Simulation summary

We ran r2SCAN+rVV10 on a free-standing (011) film of 8 cation layers cut from polar orthorhombic (Pca21) HfO2 (polar axis c, 1×2 cell, with 1 × (F⁻ added on the positive face and O replaced by F on the negative face) per 74 Å² cell) (remark: not checked against measurements; includes the effect of the field from its faces' net charge; the bare film is only metastable) and found that its reaction energy per pair of surface charges added to the bare film, consuming HF and releasing H2O (negative = favorable) is -4.690 eV.

When a free-standing (100) film of 8 cation layers cut from tetragonal (P42/nmc) Hf0.5Zr0.5O2 (indexed on a 3.6 × 3.6 × 5.2 Å cell, Hf and Zr in alternate planes, with 1 H2O taken up on each face per 37 Å² cell) is calculated with PBEsol on r2SCAN+rVV10 geometries (remark: the same calculation in r2SCAN+rVV10 missed its lab check; the bare film is only metastable; it may have no barrier to the lower form; only metastable), the ΔE_ads per H2O vs. the bare slab (exothermic if negative) is -2.087 eV.